At the ωB97X-D3(BJ) level, the oxidative addition PtCl2(CO)(g) + SiH2Cl2(g) → PtH(SiHCl2)Cl2(CO)(g) (remark: a species has a lower, rearranged form) shows a Si-H distance (broken bond, in the product) of 2.00 Å, a Si-H Mayer bond order (broken bond, in the product) of 0.25, a Pt-Si distance (new bond in the product) of 2.33 Å, a Pt-Si Mayer bond order (new bond in the product) of 0.73, a Pt-H distance (new bond in the product) of 1.58 Å and a Pt-H Mayer bond order (new bond in the product) of 0.64. According to HSE06 on r²SCAN geometries, an O atom (bonded to 2 In and 1 Ga; 3.37 Å from the defect) at interstitial H (charge +1; as a hydroxyl; nearest metals In at 2.8 Å, In at 2.8 Å, Ga at 2.8 Å, In at 2.9 Å and Ga at 2.9 Å) in amorphous InGaZnO4 of low density (4.75 g/cm³) (remark: such values missed their lab check; a learned potential made the glass) has a quadrupole coupling C_Q of ¹⁷O of 4.54 MHz.